Simulation summary

Q: What does r2SCANh give for Na2TaNb5O16 (space group P1)?
A: The calculated energy gap is 4.21 eV.

Q: What does vdW-DF3-opt1 give for NaIr2 (space group Fd-3m)?
A: The electronic density of states near the Fermi level (within about 0.2 eV) is 1.764 states/eV per atom.

Task: estimate the DFT-PBEsol result for lithium stannate (Li2SnO3) (space group Cmmm) (+1.2% uniaxial strain along [100]).
Answer: calculated Eg^dir 2.566 eV

Q: What does hybrid DFT (HSE06) give for Al5AsSb4 (space group R3m)?
A: The calculated energy gap is 1.12 eV.